Calculated properties

[DFT (r2SCAN)] RuAl (Pm-3m, #221), V_Al–He complex, He next to 7 Al and 7 Ru, one Ru atom moved from its own site to a site of Al, including the vacancy's formation, He taken from He gas, removed Al referred to the pure element (remark: not checked against measurements): solution energy (without zero-point energy) = 5.54 eV, solution energy (with zero-point energy) = 5.62 eV
[r2SCAN+rVV10 on rescaled r2SCAN geometries] Al3Sc (Pm-3m), interstitial F, most stable site, F taken from HF with release of H2 (remark: not checked against measurements): solution energy (without zero-point energy) = 0.66 eV, solution energy (with zero-point energy from r2SCAN) = 0.59 eV
[rev-vdW-DF2 on r2SCAN+rVV10 geometries] OSG network (SiCOH) of composition Si22C22O33H66 with as many CH3 groups as silicon atoms, one CO molecule, most stable location in one simulation box, center-to-nearest-atom distance in undisturbed glass: 2.31 Å, shortest contact: O···H 2.62 Å (remark: not checked against measurements; the glass is a bond-switching model): solution energy (from the free gas, negative if bound) = -0.20 eV
[r2SCAN+rVV10] hydrogenated amorphous silicon carbonitride (a-SiCN:H, 21 at.% H, Si46N32C26H28 cell), one He atom, most stable location in one simulation box, center-to-nearest-atom distance in undisturbed glass: 2.23 Å, shortest contact: He···H 2.23 Å (remark: not checked against measurements; the glass is a bond-switching model): solution energy (from the free gas, negative if bound) = -0.03 eV, zero-point correction to the solution energy = 0.02 eV
[r2SCAN+rVV10 on rescaled r2SCAN geometries] Al (Fm-3m, #225), F at a vacancy trap site, F coordinated by 3 Al, vacancy formation energy included, F from HF releasing H2 (remark: not checked against measurements): solution energy (without zero-point energy) = 0.34 eV, solution energy (with zero-point energy from r2SCAN) = 0.27 eV
[DFT (r2SCAN)] Ir interstitial in a-SiO2, charge +3, Fermi level at the gap centre, ⟨lowest-energy site⟩ averaged over the simulation cells (remark: not checked against measurements; a learned potential made the glass): solution energy (against bulk Ir) = 11.41 eV, solution energy (against a free Ir atom) = 4.30 eV
[r2SCAN+rVV10] densified a-SiO2, one H2O molecule, most stable location in one simulation box, center-to-nearest-atom distance in undisturbed glass: 2.74 Å, shortest contact: H···O 2.10 Å (remark: not checked against measurements; the glass is a bond-switching model): solution energy (from the free gas, negative if bound) = -0.61 eV, zero-point correction to the solution energy = 0.07 eV
[PBEsol on rescaled r2SCAN geometries] NiAl (Pm-3m, #221), V_Al–C complex, C next to 5 Ni and 1 Al, host Ni displaced off the lattice sites, including the vacancy's formation, C taken from CH4 with release of H2, removed Al referred to the pure element (remark: not checked against measurements): solution energy (without zero-point energy) = 5.20 eV, solution energy (with zero-point energy from r2SCAN) = 4.66 eV